Computed values

Ga2PdIrSr [P4/nmm, tetragonal], (100) face, slab thickness = 6.5 Å by LDA => work function 3.70 eV
Sn4Au, thin (010)-oriented layer, around 12 Å in thickness by r²SCAN => work function 4.09 eV
MnRhCoZn [F-43m], (110) surface, 4.1 Å film by r²SCAN => work function 4.16 eV
AgPd8Fe2, thin (100)-oriented layer, thickness ≈ 13 Å, indices referred to the ordered cell by PBEsol => work function 4.61 eV